Simulation summary

- Al2 Ge1 Mg1 N4 (120) surface (Pmn2_1): r²SCAN surface formation energy 2.14 J/m^2